* PbCdSSe (P3m1): PBEsol (remark: doubtful) me* 0.20 m_0
* Zn2Si2P2SbAs (P1): MVS me* 0.31 m_0
* bismuth gallium oxide (BiGaO3) (#8): r2SCAN-L me* 0.39 m_0
* Cu2Ge3O8 (#12): PBEsol+U (remark: not the ground state) me* 3.54 m_0
* sodium strontium arsenide (Na4SrAs2) (#166): PBEsol me* 0.06 m_0
* VMoF6 (R-3): OFR2 (remark: doubtful) me* 1.88 m_0
* BaCaBiSbO6 (#146): PBEsol me* 0.49 m_0
* lead cadmium sulfide (Pb4CdS5) (#79): LDA (remark: doubtful) me* 0.19 m_0
* rubidium potassium sulfide (RbKS) (#129): PBEsol me* 0.31 m_0
* cesium silver cadmium selenide (CsAgCdSe2) (#67): r²SCAN me* 0.28 m_0
* SrYAgSe3 (Cmcm): LDA me* 0.75 m_0
* NaGaSiO4 (I-4): PBEsol me* 0.45 m_0
* gadolinium gallium oxide (Gd3GaO6) (#8): HSE06 me* 0.43 m_0
* molybdenum tungsten oxide (Mo3WO12) (#6): MVS me* 0.47 m_0
* AlSc2In2N5 (Imm2): r²SCAN (remark: doubtful) me* 0.53 m_0
* Mg3Zn3S2Se2Te2 (#1): r²SCAN me* 0.19 m_0